{"compound": "alpha-Bi2SeO5", "method": "rev-vdW-DF2", "remark": "doubtful", "conduction-band effective mass [m_0]": 0.66}
{"compound": "Mn5Pd", "space_group": "P-3m1, no. 164", "method": "MACE-MPA-0 (machine-learned potential)", "enthalpy of formation [eV atom⁻¹]": 0.0}
{"compound": "Hf2ZrGeSi2N8", "space_group": "C2, no. 5", "system": "ε_[010] = +2%, uniaxial", "method": "HSE06@PBE", "computed E_g (direct) [eV]": 3.089}
{"compound": "Pt2Al3", "space_group": "P-3m1, no. 164", "method": "WC", "cell volume per atom [Å³/atom]": 16}